At the r2SCAN molecular dynamics level, the O recoil in Si2N2O (disilicon dinitride oxide) (sinoite structure, axes c < b < a, bonded to 2 Si, 200-atom cell at 0 K, kicked about 3° off [0-10], 100° from pointing at a bonded neighbour, one trajectory after a recoil of 13.1 eV) shows a number of vacant N sites left of 0.00, a number of vacant O sites left of 1, a number of vacant Si sites left of 0.00, a number of atoms left out of place (interstitial, shifted or on another element's site) of 1, a number of atoms that took a like atom's site of 0.00 and a final distance of the struck atom from its site of 3.1 Å.